MgTiTeO6 (P321) / r2SCAN meta-GGA / density 5.12 g/cm³ / energy above competing phases 22 meV/atom / cohesive energy 5.15 eV/atom